Computed values

With DFT-r2SCAN, we obtain for Nd2O2Se in P-3m1 a nearest neighbours (Nd–O) of 2.37 Å and a nearest neighbours (Nd–Se) of 3.08 Å.

Calculations on the complex formed by substitutional Te on the As site and an Al vacancy in zinc-blende AlAs with DFT-r2SCAN yield a transition level above valence band (+1/0) of 0.12 eV, a transition level above valence band (0/-1) of 0.57 eV and a transition level above valence band (-1/-2) of 0.90 eV.

Calculations on triclinic Pt2PbO4 (1 0 0) in P-1 (O termination above PbO) with DFT-r2SCAN yield a work function of 5.1 eV.

Calculations on Si on C's site in rhombohedral B4C in R-3m (site 3a at 0 0 0) with DFT-HSE06 yield a transition level above valence band (+1/0) of 0.68 eV and a transition level below conduction band (+1/0) of 1.85 eV.

Calculations on a Th vacancy in tetragonal ThNBr in P4/nmm (in the growth limit that most favours this defect) with r2SCAN+rVV10 with HSE06 band edges yield a formation energy with Fermi level at valence band top (charge +2) of 3.03 eV, a formation energy with Fermi level at valence band top (charge +1) of 4.44 eV, a formation energy with Fermi level at valence band top (charge 0) of 6.47 eV, a formation energy with Fermi level at valence band top (charge -1) of 8.66 eV, a formation energy with Fermi level at valence band top (charge -3) of 11.69 eV and a formation energy with Fermi level at valence band top (charge -4) of 13.01 eV.

With r2SCAN+rVV10 with HSE06 band edges, we obtain for a H vacancy in triclinic C12H12CdCl2N2O2 in P-1 (chemical potentials from equilibrium with the compound's decomposition products, position 2i, (x, y, z) = (0.08, 0.91, 0.7)) a formation energy with Fermi level at valence band top (charge +1) of 0.27 eV, a formation energy with Fermi level at valence band top (charge 0) of 2.36 eV and a formation energy with Fermi level at valence band top (charge -1) of 5.07 eV.

With DFT-HSE06, we obtain for substitutional Co on the Y site in cubic Y2C3O9 in I2_13 (remark: further charges may be stable) a transition level above valence band (-1/-2) of 6.76 eV and a transition level below conduction band (-1/-2) of 0.97 eV.

Calculations on substitutional Al on the Mg site in orthorhombic ordered Mg0.75Zn0.25O in Pmmm (1a site (0, 0, 0), most favorable growth conditions for the defect) with r2SCAN with HSE06 band edges yield a formation energy with Fermi level in mid gap of 0.09 eV.

Experimentally, CrN (NaCl type, Fm-3m) has a density of 6.1 g/cm³ (X-ray density, X-ray powder diffraction). Experimentally, CrN (rock-salt, Fm-3m) has a cohesive energy of 5.15 eV per atom. Calculations on orthorhombic CrN in Immm with DFT-r2SCAN yield an energy above hull of 0.0 meV/atom, a cohesive energy of 5.00 eV/atom and a density of 6.17 g/cm³.

Calculations on hexagonal NiSrO3 (10-10) (Sr termination above O, from the bulk band edges) with DFT-HSE06 yield an electron affinity of 2.5 eV.

With PBE0, we obtain for the complex formed by substitutional C on the Si site and the F interstitial in α-quartz SiO2 (remark: C_Si–F_i(0) can rearrange into a lower defect; C_Si–F_i can rearrange into a lower defect; F_i can rearrange into a lower defect) a binding energy (positive if they attract) (C_Si(0) + F_i(0) → C_Si–F_i(0)) of 1.04 eV.

Calculations on antisite Mo on the Mg sublattice in tetragonal MoMgSr2O6 (in the growth limit that most favours this defect) with r2SCAN with HSE06 band edges (remark: further charges may be stable) yield a formation energy with Fermi level at valence band top (charge +4) of -12.66 eV, a formation energy with Fermi level at valence band top (charge +3) of -9.69 eV, a formation energy with Fermi level at valence band top (charge +2) of -6.27 eV and a formation energy with Fermi level at valence band top (charge +1) of -3.17 eV.

Calculations on monoclinic SnZnSbAs (0 0 1) in Cc (half a plane of SbAs termination above ZnSn, from the bulk band edges) with DFT-HSE06 yield an electron affinity of 4.4 eV.

With DFT-HSE06, we obtain for monoclinic C4H14CdCl4N2 (0 1 1) in P2_1/c (Cl termination above Cd2Cl2, from the bulk band edges) an electron affinity of 3.2 eV.

With DFT-r2SCAN, we obtain for tetragonal CoCu2Sr2O2S2 (1 0 3) in I4/mmm (half a plane of OS2 termination above Cu, from the bulk band edges) an ionization potential of 4.3 eV.

With DFT-HSE06, we obtain for an O vacancy in weberite-type TaY3O7 in C222_1 (8c lattice site at (0.18, 0.37, 0.54) in reduced coordinates) a transition level above valence band (+2/0) of 3.97 eV, a transition level below conduction band (+2/0) of 1.18 eV, a transition level above valence band (0/-1) of 3.99 eV, a transition level below conduction band (0/-1) of 1.16 eV, a transition level above valence band (-1/-2) of 4.52 eV and a transition level below conduction band (-1/-2) of 0.62 eV.

Calculations on a Se vacancy in orthorhombic AgYBaSe3 in Cmcm (8f site at (0, 0.36, 0.05)) with r2SCAN+rVV10 with HSE06 band edges (remark: further charges may be stable) yield a zero phonon line (electron capture at charge +1) of 1.04 eV, a relaxation energy (electron capture at charge +1) of 0.52 eV, a mean phonon energy (electron capture at charge +1) of 15 meV, a lower bound on the Huang Rhys factor (electron capture at charge +1) of 35.5, a classical barrier to nonradiative capture (electron capture at charge +1) of 0.13 eV and an emission peak if radiative (electron capture at charge +1) of 0.52 eV.

Calculations on K vacancy in K4GeSe4 in P-43n (site 8e at 0.15 0.15 0.15) with r2SCAN+rVV10 with HSE06 band edges (remark: further charges may be stable) yield a zero phonon line (electron capture at charge 0) of 2.05 eV, a relaxation energy (electron capture at charge 0) of 0.75 eV, a mean phonon energy (electron capture at charge 0) of 20 meV, a lower bound on the Huang Rhys factor (electron capture at charge 0) of 37.8, a classical barrier to nonradiative capture (electron capture at charge 0) of 0.57 eV and an emission peak if radiative (electron capture at charge 0) of 1.30 eV.

With r2SCAN with HSE06 band edges, we obtain for an O vacancy in rhombohedral Al3O3N in R-3m a unpaired electrons (charge +2) of 0.00, a unpaired electrons (charge +1) of 1, a unpaired electrons (charge 0) of 0.00 and a unpaired electrons (charge -1) of 1.

Calculations on the complex formed by substitutional B on the Si site and substitutional Hf on the Si site in beta-Si3N4 with DFT-HSE06 (remark: shallow levels aren't counted) yield a highest stable charge of 0 e.

Calculations on tetragonal Bi3Sr7O2 (0 0 1) in I4/mmm (SrBi termination above O) with r2SCAN+rVV10 yield a work function of 3.2 eV.

Calculations on monoclinic CsVO5Se (0 0 1) in P2_1 (O termination above Se and O) with DFT-r2SCAN yield an outer atoms move out from slab middle (O) of 0.29 Å.

Calculations on antisite S on the Zn sublattice in wurtzite ZnS in P6_3mc with DFT-HSE06 yield an emission width at 300 K (hole capture at charge -1) of 0.53 eV.

Calculations on monoclinic CsOH in P2_1/m with r2SCAN+rVV10 yield a volume of 19 Å³ per atom.